First-principles data

r2SCAN gives Ag$_4$Cu$_3$Pd$_3$ in Cmmm (remark: doubtful: the cell and its end members may not have kept one structure) an alloy formation enthalpy from the I4/mmm parent compounds Ag$_2$Cu$_3$ and Ag$_2$Pd$_3$ of -52.39 meV atom⁻¹.